Calculated properties

| Compound | Space group | Case | Method | Remark | γ_surf [J/m2] |
|---|---|---|---|---|---|
| SiZnZr4 | P4/mcc | (0 0 1) facet | DFT-r2SCAN | - | 1.86 |
| K2CO3 (salt of tartar) | P6_3/mmc | (11-22) facet | DFT-r2SCAN | perhaps lowered by a distortion | 0.30 |
| Sc2Ge2O7 (scandium digermanate) | P2_1/m | (1 1 -1) facet | r2SCAN+rVV10 | - | 1.19 |
| RuSb3Th5 | P6_3/mcm | (11-20) facet | r2SCAN+rVV10 | - | 1.20 |
| Nb5V2 | I4/mmm | (1 0 2) facet | DFT-r2SCAN | - | 2.39 |
| monoclinic distrontium silicate | - | (1 0 0) facet | DFT-r2SCAN | - | 0.97 |
| In3Zr2 | P4/m | (1 1 0) facet | r2SCAN+rVV10 | - | 1.54 |
| Mg3MnNi3O8 | C2/m | (2 0 -1) facet | r2SCAN+U | - | 1.16 |
| AlHfMo | Imma | (0 1 1) facet | DFT-r2SCAN | - | 2.37 |
| GaMn5 | C2/m | (0 0 1) facet | DFT-r2SCAN | - | 1.42 |
| NiSnZn | F-43m | (1 1 0) facet, spin-unpolarized | DFT-r2SCAN | - | 1.16 |
| CaZn(CO3)2 | R-3 | (11-26) surface | DFT-r2SCAN | perhaps lowered by a distortion | 0.66 |
| Cd3Ga2Te6 | C2 | (1 0 -2) facet | r2SCAN+rVV10 | - | 0.42 |
| CaGaP | Pnma | (011) surface | DFT-r2SCAN | - | 0.82 |
| Bi3SbS6 | P21/m | (001) surface | r2SCAN+D4 | - | 0.30 |
| Bi2MnTe4 (manganese bismuth telluride) | R-3m | (0001) facet | r2SCAN+rVV10 | - | 0.15 |
| Al2Cu3La | Cmmm | (0 1 0) facet | DFT-r2SCAN | - | 1.38 |
| Fe8Ga7O48PdTe8 | C2 | (1 1 -1) facet | DFT-r2SCAN | - | 1.02 |
| inverse perovskite InNSc3 | - | (1 1 0) facet | DFT-r2SCAN | - | 1.86 |
| CdZrF6 | R-3 | (0001) surface | r2SCAN+rVV10 | - | 0.51 |
| Ba24O40RuSn7 | C2 | (0 2 1) facet | DFT-r2SCAN | - | 0.63 |
| NbTe3 | P2_1/m | (0 0 1) facet | r2SCAN+rVV10 | - | 0.23 |
| SSb4Te5 | Cm | (1 0 0) facet | r2SCAN+rVV10 | - | 0.16 |
| GeNi8Si7 | P-1 | (1 1 0) facet, spin-unpolarized | DFT-r2SCAN | - | 1.90 |
| Cr2GaC MAX phase | P63/mmc | (10-10) surface | DFT-PBEsol | - | 2.00 |
| Ca16MnSi7O32 | P1 | (001) surface | DFT-r2SCAN | - | 0.98 |
| As2CuO6 | C2/m | (1 1 1) facet | DFT-r2SCAN | - | 0.79 |
| HfNb4Sb4 | I4/m | (120) surface | DFT-r2SCAN | - | 1.06 |
| D022 Pd3Ta | I4/mmm | (1 1 2) facet | DFT-r2SCAN | - | 2.02 |
| WPt2 | Immm | (015) surface | DFT-r2SCAN | - | 2.63 |
| CGe3Nb5 | P6_3/mcm | (0001) facet | DFT-r2SCAN | - | 2.15 |
| BiInTe | Pnma | (2 0 1) facet | r2SCAN+rVV10 | may be polar | 0.50 |